| Compound | Space group | System | Functional | Remark | Average electron effective mass [m_e] |
|---|---|---|---|---|---|
| orthorhombic HfP2S6 | Fdd2, #43 | +0.5% biaxial strain parallel to (001) | TPSS | doubtful | 1.79 |
| monoclinic WMoO6 | P21/m, #11 | -1% uniaxial strain parallel to [001] | rev-vdW-DF2 | - | 0.52 |